MoOF3 (space group Cm) by r²SCAN+U+rVV10 → largest atomic moment 0.95 μB, magnetisation 0.00 T, lead of parallel spins over the best other order -26 meV per magnetic atom
CrVON (space group Pmm2) by r2SCAN → largest atomic moment 2.46 μB, magnetisation 0.00 T, lead of parallel spins over the best other order -308 meV per magnetic atom
Cs2Ni2W3O12 (cesium nickel tungsten oxide) (space group P213) by r2SCAN (remark: the magnetic order is undecided) → largest atomic moment 1.69 μB, magnetisation 0.00 T, lead of parallel spins over the best other order -2 meV per magnetic atom
NiGa12O19 (space group R-3) by r2SCAN (remark: the magnetic order is undecided) → largest atomic moment 1.64 μB, magnetisation 0.07 T, lead of parallel spins over the best other order 0.0 meV per magnetic atom
TlCuZn2O4 (thallium copper zinc oxide) (space group I-42m) by r2SCAN → largest atomic moment 0.22 μB, magnetisation 0.00 T, size of the spin polarisation at Fermi level 0.00 %, lead of parallel spins over the best other order -12.5 meV per magnetic atom
CoGa2 intermetallic (space group P4/mmm) by r2SCAN (remark: the magnetic order is undecided) → largest atomic moment 0.13 μB, magnetisation 0.04 T, size of the spin polarisation at Fermi level 5 %, lead of parallel spins over the best other order 1 meV per magnetic atom
Dy2Fe2Te (dysprosium iron telluride) (space group P63/mmc) by r2SCAN (remark: 4f moments left out) → largest atomic moment 1.88 μB, magnetisation 0.00 T, size of the spin polarisation at Fermi level 0.00 %, lead of parallel spins over the best other order -7 meV per magnetic atom
Co2GaRh3S8 (cobalt gallium rhodium sulfide) (space group R-3m) by r²SCAN+rVV10 → largest atomic moment 2.17 μB, magnetisation 0.00 T, lead of parallel spins over the best other order -58 meV per magnetic atom
KCoMn2O6 (potassium cobalt manganese oxide) (space group C2/m) by r²SCAN+U → largest atomic moment 2.58 μB, magnetisation 0.00 T, lead of parallel spins over the best other order -9 meV per magnetic atom
CuPd3O4 (space group Pnnm) by r²SCAN+U → largest atomic moment 0.63 μB, magnetisation 0.00 T, lead of parallel spins over the best other order -9 meV per magnetic atom
HfVO3 (hafnium vanadium oxide) (space group Pnma) by r²SCAN+U → largest atomic moment 2.10 μB, magnetisation 0.00 T, lead of parallel spins over the best other order -4 meV per magnetic atom
La3NdNi2Ti2O12 (space group P-1) by r2SCAN (remark: 4f moments left out) → largest atomic moment 1.59 μB, magnetisation 0.00 T, lead of parallel spins over the best other order -90 meV per magnetic atom